DFT results

r²SCAN predicts that Ta2MoLi (space group P4/mmm) has a formation enthalpy of 0.25 eV atom⁻¹.

PBEsol+SOC gives ScZrZn2 (space group P4/mmm) a D(E) averaged from about 0.2 eV below to about 0.2 eV above E_F of 0.923 states/eV per atom and an average Fermi velocity of 2.283 10⁵ m/s.

r²SCAN gives CoRhSi4 (space group I422) a calculated bandgap of 0.00 eV.

MS-B86bl gives Cu5Sn (space group F-43m) a mean atomic volume of 13.3 Å^3/atom.

HSE gives β-Ga2O3 (space group C2/m) (+2.4% biaxial strain in the (100) plane) a calculated direct gap E_g,dir of 4.078 eV. In experiments on unstrained Ga2O3 (β, monoclinic, C2/m), the smallest direct gap is 4.76 eV.

r²SCAN+SOC predicts that Co4Ni4AsP3 (space group I4mm) (at 10 GPa) has a mean atomic volume of 10.8 Å^3/atom.

GGA-PBEsol gives ScY4N5 (space group I4/m) a formation enthalpy of -1.85 eV atom⁻¹.

PBEsol+DMFT gives TaIrRhZn (space group I-4m2) a largest long-lived d-shell local moment in the paramagnetic state of 0.005 μB, a largest instantaneous d-electron local moment of 1.188 μB and a mass enhancement m*/m of 1.030.

PET-OMat-S (machine-learned potential) gives BeZnS2 (space group P-4m2) (ε_biax = -1.5% in the (001) plane) a strain energy per atom of 2.963 meV per atom and a mean in-plane stress (negative in compression) of -1.867 GPa.

r²SCAN gives HfSc2Ru3 (space group P4/mmm) a ρ_ph(300 K) along c of 5.439 μΩ-cm and a 300 K electron mean free path of 18.19 nm.

PET-OMat-S (machine-learned potential) gives BeCdGe2Bi4 (space group I-4) (on the lattice of BeCdSn2Bi4) (remark: without LO-TO splitting) a top zone-centre optical mode of 341 1/cm.

rVV10 predicts that ZnSeSC2O6F6 (space group R3) has a mean atomic volume of 13.6 Å^3/atom.